Calculated properties

AlBN2 (R3m), (11-20) surface, 8.6 Å film by LDA (remark: doubtful: it includes the strain energy of another functional's geometry) => specific surface energy 1.81 J/m^2
(110) Fe2CoPd surface (P4/mmm, no. 123), film 7.8 angstroms in thickness by BLYP (remark: doubtful: it includes the strain energy of another functional's geometry) => specific surface energy 1.62 J/m^2
(100) SrScSi4 surface (I-4m2, no. 119), film 4.2 angstroms in thickness by PBEsol => specific surface energy 0.85 J/m^2
(010) GeSiO4 surface (Cc, no. 9), film 8.9 angstroms in thickness by PBE => specific surface energy 1.48 J/m^2
(010) Sr2PbO4-type cadmium stannate surface, film 14.9 angstroms in thickness by LDA (remark: doubtful: it includes the strain energy of another functional's geometry) => specific surface energy 1.13 J/m^2
(010) PtNiGe2 surface (P21/m, no. 11), film 3.6 angstroms in thickness by PBE (remark: doubtful: it includes the strain energy of another functional's geometry) => specific surface energy 0.84 J/m^2
(111) cubic titanium hydride surface, film 7.7 angstroms in thickness by r2SCAN => specific surface energy 1.35 J/m^2
(100) Ga4AlP5 surface (Imm2, no. 44), film 7.8 angstroms in thickness by LDA (remark: doubtful: it includes the strain energy of another functional's geometry) => specific surface energy 1.04 J/m^2
MoN (molybdenum mononitride) (P63/mmc, no. 194), (10-10)-oriented surface, film 7.4 angstroms in thickness by r2SCAN (remark: doubtful: it includes the strain energy of another functional's geometry) => specific surface energy 2.29 J/m^2
(100) Mg3Zn2O5 surface (C2/m, no. 12), film 12.8 angstroms in thickness by PBE (remark: doubtful: it includes the strain energy of another functional's geometry) => specific surface energy 2.89 J/m^2
(010) gallium-I surface, film 15.3 angstroms in thickness by PET-OMat-S (machine-learned potential) => specific surface energy 0.70 J/m^2; vs observed: Ga (Cmce): mean surface energy 0.77 J/m² (293 K)
(110) AuCuAl4 surface (Cmme, no. 67), film 8.8 angstroms in thickness by PET-OMat-S (machine-learned potential) => specific surface energy 0.82 J/m^2
(110) TiNbRuAl2 surface (I4mm, no. 107), film 8.7 angstroms in thickness by PBEsol => specific surface energy 1.97 J/m^2
(001) W2MoSi6 surface (Immm, no. 71), film 14.5 angstroms in thickness by PET-OMat-S (machine-learned potential) => specific surface energy 2.57 J/m^2
InBi (F-43m), (110) surface, 7.1 Å film by PBEsol => specific surface energy 0.35 J/m^2
NbC (niobium carbide) (F-43m, no. 216), (110)-oriented surface, film 5.1 angstroms in thickness by LDA => specific surface energy 2.40 J/m^2; vs observed: NbC (Fm-3m): mean surface energy 2.35 J/m²
WMoSi4 (C2/m), (100) surface, 3.9 Å film by PBE (remark: doubtful: it includes the strain energy of another functional's geometry) => specific surface energy 2.34 J/m^2
(001) Nb3CN2 surface (Immm, no. 71), film 9.4 angstroms in thickness by PET-MAD-S 1.6 (machine-learned potential) => specific surface energy 1.98 J/m^2
(100) PdNiSi2 surface (P21, no. 4), film 4.5 angstroms in thickness by WC (remark: doubtful: it includes the strain energy of another functional's geometry) => specific surface energy 1.17 J/m^2
L10 PtZn (P4/mmm), (110) surface, 18.3 Å film by PBE => specific surface energy 1.53 J/m^2
(100) TiMo surface (Cmmm, no. 65), film 9.5 angstroms in thickness by LDA (remark: doubtful: it includes the strain energy of another functional's geometry) => specific surface energy 2.85 J/m^2
L12 Fe3Ga (Pm-3m), (111) surface, 8.4 Å film by LDA => specific surface energy 2.27 J/m^2
PtSb2 (platinum diantimonide) (P-3m1, no. 164), (10-10)-oriented surface, film 6.9 angstroms in thickness by PBE+D3(BJ)-ATM+SOC (remark: doubtful: it includes the strain energy of another functional's geometry) => specific surface energy 0.97 J/m^2
(110) TaRu2Al surface (P4/mmm, no. 123), film 4.4 angstroms in thickness by PBEsol => specific surface energy 2.62 J/m^2